First-principles data

| compound | space group | case | functional | remark | result |
|---|---|---|---|---|---|
| MgSnO$_{2}$ | P4mm | - | PBE+D3(BJ) | - | volume 17.0 Å³ per atom |
| KCo$_{2}$Mg$_{9}$ | P6/mmm | - | LDA | - | heat of formation 0.20 eV per atom |
| ZrVP | Pnma | ε$_{biax}$ = -1.5% in the (100) plane | PBEsol | - | mean density of states in a window of roughly ±0.4 eV centred on E$_{F}$ 0.493 states/eV per atom; E(ε) − E(0) 7.925 meV/atom; mean in-plane stress (negative in compression) -5.416 GPa |
| Ta$_{2}$Ga$_{3}$ | P4/m | - | PBE | - | mean density of states in a window of roughly ±0.2 eV centred on E$_{F}$ 0.496 states/eV per atom |
| Te | Pmma | - | PW91 | doubtful | ⟨v$_{F}$⟩ 11.14 10⁵ m/s |
| MgLiSn | F$\bar{4}$3m | +3% strain applied along the [111] axis | PBEsol | - | unit-cell parameter a 6.374 Å; density ρ 3.849 g/cm³; mean nearest-neighbour distance 2.750 Å; shortest bond length from Li to its first coordination sphere 2.749 Å; longest Li bond length in the first coordination shell 2.794 Å; average transverse strain -0.784 % |
| VZr$_{3}$SSe$_{7}$ | P3m1 | cell parameters taken from HfZr$_{3}$SSe$_{7}$ | LDA | - | computed VBM–CBM gap 0.00 eV |
| GeSiS4 | I-4 | +1.5% uniaxial strain along [001] | PBE | - | average transverse strain -0.753 % |
| PbTaCSn | P3m1 | - | r2SCAN | - | mean density of states in a window of roughly ±0.2 eV centred on E$_{F}$ 0.595 states/eV per atom |
| HfGeSi2O8 | Pmmm | +2.4% uniaxial strain along [100] | PET-OMAD-S (machine-learned potential) | - | volume 9.6 Å³ per atom |
| Pb$_{4}$SSe$_{3}$ | Imma | - | SCAN | - | electron band mass 0.14 m_e |
| NiWO4 | P2/c | -1.5% biaxial strain in the (001) plane | mBJ | - | net spin moment 0.33 μB/atom |
| boron antimonide | - | atomically thin sheet | HSE06@PBE | - | E$_{vac}$ − E$_{CBM}$ 4.04 eV |
| rutile (titanium dioxide) | - | ε$_{biax}$ = +1.2% in the (001) plane | PBEsol | - | E(ε) − E(0) 3.033 meV/atom; mean in-plane stress (negative in compression) 4.212 GPa |
| CdMn$_{3}$Te$_{4}$ | P$\bar{3}$m1 | at 3 GPa | PBE | - | unit-cell parameter a 4.085 Å; c lattice constant 13.05 Å; density ρ 6.936 g/cm³; mean nearest-neighbour distance 2.847 Å; shortest bond length from Te to its first coordination sphere 2.819 Å; longest Te bond length in the first coordination shell 2.995 Å |
| hcp Li | P63/mmc | - | PBE | without LO-TO splitting | maximum zone-center phonon frequency (no LO-TO splitting) 318 cm^-1 |